DFT results

| formula | symmetry | system | functional | remark | result |
|---|---|---|---|---|---|
| AlAs | F-43m | 90° Shockley partial, Burgers vector 1/6⟨112⟩, line along ⟨110⟩, glide plane (111), core structure: glide set, with the single-period reconstruction, dipole array with cores 20 Å apart | r2SCAN meta-GGA | not checked against measurements; the cell has little or no gap, so it may not be converged | core energy (core radius b, mean of the Al and As cores) 0.314 eV/Å; line energy (core, elastic and stacking fault parts, mean of the Al and As cores) 0.659 eV/Å |
| Ir (iridium) | Fm-3m, no. 225 | 1/2⟨110⟩ pure edge dislocation, Burgers vector 1/2⟨110⟩, line along ⟨112⟩, glide plane (111), dipole array with cores 24 Å apart | DFT (PBEsol) | not checked against measurements; includes a splitting whose width the cell sets | core energy (core radius b) 0.313 eV/Å |